Calculated properties

Task: estimate the HSE06+BSE result for LuC3O6H3 in R3m (remark: doubtful).
Answer: binding energy of the lowest direct exciton 2.228 eV and refractive index at 589 nm with excitons 1.779

Task: estimate the HSE06+BSE result for scheelite SrWO4 in I41/a.
Answer: binding energy of the lowest direct exciton 1.808 eV, energy of the lowest bright exciton 4.486 eV and refractive index at 589 nm with excitons 1.954
As measured, it has a refractive index of 1.8719 (at 589 nm, along c).

Q: What does HSE06+BSE give for YAsO3 in R3m?
A: The binding energy of the lowest direct exciton is 0.975 eV, the energy of the lowest bright exciton is 4.777 eV and the refractive index at 589 nm with excitons is 2.027.

Q: What does HSE06+BSE give for InAlSi2O7 in C2?
A: The binding energy of the lowest direct exciton is 0.562 eV, the energy of the lowest bright exciton is 4.983 eV and the refractive index at 589 nm with excitons is 1.825.